Si(111) whose top-layer Si atoms each carry one Cl, etch step Cl(g) → Cl (on the site's own Si), with the surface's Si-Si and Si-Si (the named bond) parted (the first reaction of Cl• near the Si-Si back bond of (*Si)2SiCl2; once the site has reacted with 1 Cl2), simulation cell with a 1.15 nm² cross-section parallel to the surface by transition-state theory on r²SCAN+rVV10 (remark: this method missed its lab check on barriers; an adsorbed atom starts beneath the surface; another bond may react more easily; includes the strain of a crowded layer; semilocal DFT tends to lower or remove radicals' barriers) => log10 of the rate constant (s⁻¹) from the adsorbed state at 25 °C 7.4, log10 of the rate constant (s⁻¹) from the adsorbed state at 250 °C 9.4, log10 of the rate constant (s⁻¹) from the adsorbed state at 600 °C 10.5
SiO2(101) surface (α-cristobalite) bearing 4.9 OH/nm² as single silanols, reaction O-H* + CoCp2 → O-Co(C5H5)* + CpH (first ligand exchange), cell cross-section 1.63 nm² parallel to the surface by transition-state theory on rev-vdW-DF2//r²SCAN+rVV10 (remark: r2SCAN+rVV10 missed its lab check on barriers; a higher saddle may lie on the way; a spin crossing wasn't calculated; the products lie above the transition state) => log10 of the rate constant in s⁻¹ from the adsorbed state at 100 °C -2.3, log10 of the rate constant in s⁻¹ from the adsorbed state at 200 °C 0.8, log10 of the rate constant in s⁻¹ from the adsorbed state at 300 °C 2.8, log10 of the rate constant in s⁻¹ from the adsorbed state at 400 °C 4.2
otherwise H-saturated Si(001)(2×1), reaction SiH3Cl(g) → SiH3* + Cl* (dissociative adsorption) at the two atoms of one dimer (bare Ge and bare Ge), cell cross-section 2.36 nm² parallel to the surface by transition-state theory on rev-vdW-DF2//r²SCAN+rVV10 (remark: r2SCAN+rVV10 missed its lab check on barriers) => log10 of the rate constant in s⁻¹ from the adsorbed state at 800 °C 9.8, log10 of the rate constant in s⁻¹ from the adsorbed state at 1000 °C 10.1